Relaxed structures from a DFT study of Hf(HCl)Cp(NH) adsorbed on Hf/N-terminated HfN(100)

They can include metastable forms and reference structures, such as a clean host or a free molecule. Learned potentials proposed many of the starting structures, and made any amorphous part.

A slab (C5ClH7Hf41N41), relaxed in rev-vdW-DF2 with the first 40 atoms held:
95
Lattice="10.1277 0 0 0 10.1277 0 0 0 25" pbc="T T F"
N 0.01 0 6
Hf 5.074 0 6
N 3.048 1.013 6
Hf 8.112 1.013 6
Hf 1.023 2.026 6
N 6.087 2.026 6
Hf 4.061 3.038 6
N 9.125 3.038 6
N 2.035 4.051 6
Hf 7.099 4.051 6
Hf 0.01 5.064 6
N 5.074 5.064 6
Hf 3.048 6.077 6
N 8.112 6.077 6
N 1.023 7.089 6
Hf 6.087 7.089 6
N 4.061 8.102 6
Hf 9.125 8.102 6
Hf 2.035 9.115 6
N 7.099 9.115 6
Hf 0.01 0 8.265
N 5.074 0 8.265
Hf 3.048 1.013 8.265
N 8.112 1.013 8.265
N 1.023 2.026 8.265
Hf 6.087 2.026 8.265
N 4.061 3.038 8.265
Hf 9.125 3.038 8.265
Hf 2.035 4.051 8.265
N 7.099 4.051 8.265
N 0.01 5.064 8.265
Hf 5.074 5.064 8.265
N 3.048 6.077 8.265
Hf 8.112 6.077 8.265
Hf 1.023 7.089 8.265
N 6.087 7.089 8.265
Hf 4.061 8.102 8.265
N 9.125 8.102 8.265
N 2.035 9.115 8.265
Hf 7.099 9.115 8.265
Hf 8.144 0.999 10.518
Hf 1.032 2.02 10.517
Hf 4.038 3.045 10.507
Hf 7.102 4.054 10.513
Hf 0.041 5.062 10.511
Hf 3.032 6.079 10.525
Hf 6.073 7.1 10.535
Hf 9.154 8.114 10.515
Hf 5.064 10.122 10.518
N 0.01 0.007 10.57
N 3.046 1.009 10.585
N 6.088 2.026 10.564
N 9.131 3.039 10.566
N 2.038 4.05 10.594
N 5.071 5.063 10.558
N 8.122 6.081 10.566
N 1.024 7.088 10.552
N 4.047 8.104 10.57
Hf 2.022 9.121 10.628
N 7.109 9.116 10.554
Hf 6.11 2.033 12.696
N 1.023 2.051 12.74
Hf 9.126 3.059 12.704
Hf 5.082 5.053 12.702
Hf 8.096 6.072 12.7
Hf 7.104 9.117 12.696
N 5.1 0.013 12.814
N 8.101 1.028 12.832
Hf 3.082 1.056 12.77
N 4.084 3.038 12.799
N 7.104 4.05 12.848
N 0.003 5.064 12.807
N 3.072 6.062 12.779
Hf 1.007 7.042 12.794
Hf 4.12 8.087 12.768
N 9.106 8.095 12.767
N 2.019 9.11 12.847
Hf 10.098 0.04 12.947
Hf 2.045 4.048 12.916
N 6.108 7.087 12.857
H 1.215 7.338 14.779
Hf 1.96 9.084 15.024
H 5.068 7.883 15.116
N 0.244 10.093 15.059
Cl 2.109 3.933 15.374
H 4.738 0.393 15.688
H 9.789 0.458 15.739
C 4.26 8.319 15.72
C 4.128 9.706 16.07
H 3.193 6.498 16.479
C 3.352 7.574 16.527
C 3.138 9.799 17.087
C 2.662 8.483 17.364
H 2.8 0.592 17.558
H 1.887 8.22 18.081

A slab (C5ClH7Hf41N41), relaxed in rev-vdW-DF2 with the first 40 atoms held:
95
Lattice="10.1277 0 0 0 10.1277 0 0 0 25" pbc="T T F"
N 0.01 0 6
Hf 5.074 0 6
N 3.048 1.013 6
Hf 8.112 1.013 6
Hf 1.023 2.026 6
N 6.087 2.026 6
Hf 4.061 3.038 6
N 9.125 3.038 6
N 2.035 4.051 6
Hf 7.099 4.051 6
Hf 0.01 5.064 6
N 5.074 5.064 6
Hf 3.048 6.077 6
N 8.112 6.077 6
N 1.023 7.089 6
Hf 6.087 7.089 6
N 4.061 8.102 6
Hf 9.125 8.102 6
Hf 2.035 9.115 6
N 7.099 9.115 6
Hf 0.01 0 8.265
N 5.074 0 8.265
Hf 3.048 1.013 8.265
N 8.112 1.013 8.265
N 1.023 2.026 8.265
Hf 6.087 2.026 8.265
N 4.061 3.038 8.265
Hf 9.125 3.038 8.265
Hf 2.035 4.051 8.265
N 7.099 4.051 8.265
N 0.01 5.064 8.265
Hf 5.074 5.064 8.265
N 3.048 6.077 8.265
Hf 8.112 6.077 8.265
Hf 1.023 7.089 8.265
N 6.087 7.089 8.265
Hf 4.061 8.102 8.265
N 9.125 8.102 8.265
N 2.035 9.115 8.265
Hf 7.099 9.115 8.265
Hf 8.079 1.002 10.549
Hf 1.028 2.023 10.524
N 6.074 2.022 10.548
Hf 4.061 3.018 10.527
N 9.128 3.039 10.543
Hf 7.093 4.03 10.522
Hf 0.018 5.071 10.512
N 5.077 5.073 10.548
Hf 3.053 6.102 10.523
Hf 6.082 7.119 10.497
Hf 9.113 8.123 10.522
Hf 2.06 9.124 10.528
N 0.004 0.007 10.572
Hf 5.062 0.02 10.597
N 3.048 1.016 10.571
N 2.04 4.058 10.552
N 8.107 6.075 10.554
N 1.019 7.104 10.559
N 4.07 8.111 10.606
N 7.089 9.118 10.615
Hf 10.101 0.006 12.721
Hf 9.15 3.051 12.691
Hf 2.027 4.075 12.703
Hf 5.063 5.076 12.681
Hf 8.132 6.064 12.69
N 6.13 6.987 12.67
Hf 1.029 7.1 12.708
N 5.037 0.094 12.796
Hf 2.951 1.047 12.814
N 8.118 1.02 12.844
Hf 6.122 2.098 12.776
N 4.048 3.09 12.796
N 7.111 4.087 12.818
N 0.016 5.077 12.846
N 2.012 9.108 12.797
N 0.997 2.04 12.857
N 3.058 6.095 12.851
Hf 4.117 8.104 12.883
N 9.11 8.106 12.858
Hf 7.047 9.055 12.875
N 5.523 8.508 14.681
H 6.766 3.031 14.869
Hf 4.943 0.294 15.016
H 5.839 7.697 15.221
C 6.239 2.283 15.481
H 7.867 0.781 15.902
H 4.286 3.318 15.94
Cl 2.68 9.674 16.034
C 6.893 1.19 16.163
C 5.011 2.546 16.19
C 6.067 0.783 17.24
C 4.913 1.617 17.245
H 2.74 8.851 17.181
H 4.073 1.529 17.931
H 6.27 10.093 17.928
